orthorhombic ordered NbAs₀.₅P₀.₅ in Imm2, #44, (010) slab, thickness t = 3.4 Å / PBE / electron affinity 4.78 eV
monoclinic Se1 Te1 W1 in Pm, #6, two-dimensional structure, 2 monolayers / PBE+D3(BJ) / electron affinity 3.65 eV
r-BN in R3m, sheet, 1 layer / PBE / electron affinity 1.15 eV [experiment: BN (cubic, F-43m): electron affinity = -0.3 eV]
rhombohedral Ag1 Cl1 Ga1 Sb1 in R3m, #160, (112̄0) slab, thickness t = 8.7 Å / rSCAN / electron affinity 3.78 eV